Calculated properties

Crystal	Space group	System	Functional	Remark	Result	measured
Ru2PS2Br	P21	under biaxial strain of +2.25% in the (001) plane, other dimensions fixed	DFT-LDA	doubtful: the average over energy may be far from the value at the Fermi level itself, and can even change the other way	density of states within about 0.4 eV of the Fermi energy 0.234 states/eV per atom	-
Ag12Sn3Sb	Pmm2	-	r2SCAN meta-GGA	-	density of states within about 0.4 eV of the Fermi energy 0.238 states/eV per atom	-
MoCrO4	Cmm2	-	r2SCAN meta-GGA	-	density of states within about 0.4 eV of the Fermi energy 0.159 states/eV per atom; largest on-site spin moment 2.707 μB	-
TaMn2 Laves phase	-	biaxially strained by -0.8% in the (0001) plane	GGA-PBEsol	-	density of states within about 0.4 eV of the Fermi energy 1.394 states/eV per atom; strain energy 2.381 meV per atom; half-trace of the in-plane stress tensor (compression negative) -3.628 GPa	-
TaW3S4Se4	P3m1	shear strain of +1.2% between the [1-100] and [11-20] directions	PBE+D3(BJ)	-	density of states within about 0.4 eV of the Fermi energy 0.194 states/eV per atom; strain energy 0.696 meV per atom; τ 0.994 GPa	-
CuTe	P63/mmc	-	WC	-	density of states within about 0.4 eV of the Fermi energy 0.355 states/eV per atom	-
Co2IrNiAs2	P-62m	biaxially strained by +2% in the (0001) plane	GGA-PBE	-	density of states within about 0.4 eV of the Fermi energy 0.862 states/eV per atom; spin polarization ratio near the Fermi energy -46.42 %; largest on-site spin moment 0.565 μB; strain energy 3.301 meV per atom; half-trace of the in-plane stress tensor (compression negative) 1.720 GPa	-
Si8GeCSn6	Cm	+2.4% axial strain in the [001] direction	r2SCAN meta-GGA	-	density of states within about 0.4 eV of the Fermi energy 0.178 states/eV per atom	-
In2Al4As4BiP	P3m1	-	r²SCAN+SOC	-	density of states within about 0.4 eV of the Fermi energy 0.129 states/eV per atom	-
cubic perovskite SrVO3	-	NM calculation	r2SCAN meta-GGA	-	density of states within about 0.4 eV of the Fermi energy 0.331 states/eV per atom; energy relative to the ferromagnetically initialized configuration 62.46 meV per V atom	-
MnAu	Pm-3m	+1% axial strain in the [001] direction	DFT-LDA	-	density of states within about 0.4 eV of the Fermi energy 0.644 states/eV per atom; largest on-site spin moment 3.478 μB; strain energy 0.056 meV per atom; uniaxial tensile stress (negative in compression) 0.072 GPa	unstrained MnAu (CsCl type, tetragonally distorted at room temperature, P4/mmm): ordered moment = 4.6 μB (for Mn, extrapolated to 0 K)
Ti2Ni2GeSi	Pmn21	-	DFT-LDA	doubtful: the average over energy may be far from the value at the Fermi level itself, and can even change the other way	density of states within about 0.4 eV of the Fermi energy 0.575 states/eV per atom	-
HfV4Si3	I4/mcm	-	r2SCAN meta-GGA	-	density of states within about 0.4 eV of the Fermi energy 0.749 states/eV per atom	-
RuNb3O8	Immm	-	GGA-PBEsol	-	density of states within about 0.4 eV of the Fermi energy 0.270 states/eV per atom	-
Th2Zn17	R-3m	-	GGA-PBEsol	-	density of states within about 0.4 eV of the Fermi energy 0.254 states/eV per atom	-
Ni8As6BiSb	Fmm2	-3% uniaxial strain along [001]	GGA-PBE	-	density of states within about 0.4 eV of the Fermi energy 0.593 states/eV per atom; strain energy 4.562 meV per atom; uniaxial tensile stress (negative in compression) -3.055 GPa	-
ZrTi3N4	Cmmm	+3% axial strain in the [100] direction	vdW-DF-C09	-	density of states within about 0.4 eV of the Fermi energy 0.402 states/eV per atom	-
TaVN2	P-6	at 3 GPa	GGA-PBE	-	density of states within about 0.4 eV of the Fermi energy 0.241 states/eV per atom	-
Fe2Ta4S5Se5	Cm	FM ordering	PBE+D3(BJ)	-	density of states within about 0.4 eV of the Fermi energy 0.376 states/eV per atom; spin polarization ratio near the Fermi energy -2.91 %; largest on-site spin moment 0.967 μB	-
Ta5TiC6	C2/m	biaxially strained by -2.4% in the (001) plane	GGA-PBEsol	-	density of states within about 0.4 eV of the Fermi energy 0.301 states/eV per atom; strain energy 27.39 meV per atom; half-trace of the in-plane stress tensor (compression negative) -17.43 GPa	-
MnNiS2	Imma	-	DFT-LDA	-	density of states within about 0.4 eV of the Fermi energy 0.710 states/eV per atom; spin polarization ratio near the Fermi energy -11.27 %; largest on-site spin moment 3.040 μB; energy relative to the R-3m ordering -9.181 meV per atom	-
Fe14CoNi	Cmmm	under biaxial strain of +2% in the (001) plane, other dimensions fixed	GGA-PBE	-	density of states within about 0.4 eV of the Fermi energy 0.787 states/eV per atom; spin polarization ratio near the Fermi energy -9.68 %; largest on-site spin moment 2.606 μB	-
Ga4Al2Sb2PN3	Pm	-	r²SCAN+SOC	-	density of states within about 0.4 eV of the Fermi energy 0.206 states/eV per atom	-
AsAl3B2N6	P3m1	at 6 GPa	r²SCAN+rVV10	doubtful	density of states within about 0.4 eV of the Fermi energy 0.188 states/eV per atom	-
V2TaMoP4	P-6m2	-	SCAN	-	density of states within about 0.4 eV of the Fermi energy 0.390 states/eV per atom	-
ScTaGa2	Pmn21	-	GGA-PBEsol	-	density of states within about 0.4 eV of the Fermi energy 0.558 states/eV per atom	-
W2TiVO8	Cm	-	r2SCAN meta-GGA	-	density of states within about 0.4 eV of the Fermi energy 0.276 states/eV per atom	-
In	Cmme	at 1 GPa	LDA (VWN)	-	density of states within about 0.4 eV of the Fermi energy 0.470 states/eV per atom	-
FeTeS	P21/c	+1% axial strain in the [010] direction	GGA-PBEsol	doubtful	density of states within about 0.4 eV of the Fermi energy 0.548 states/eV per atom	-
Ti2Pt2GeSi	Pmn21	-0.5% uniaxial strain along [010]	r2SCAN meta-GGA	doubtful: the average over energy may be far from the value at the Fermi level itself, and can even change the other way	density of states within about 0.4 eV of the Fermi energy 0.389 states/eV per atom	-
CoPt3Ni2	P2/m	-	GGA-PBE	-	density of states within about 0.4 eV of the Fermi energy 1.278 states/eV per atom; spin polarization ratio near the Fermi energy -44.62 %; largest on-site spin moment 1.922 μB	-
ZrGe2SiTe8	C2/m	-	GGA-PBE	-	density of states within about 0.4 eV of the Fermi energy 0.558 states/eV per atom	-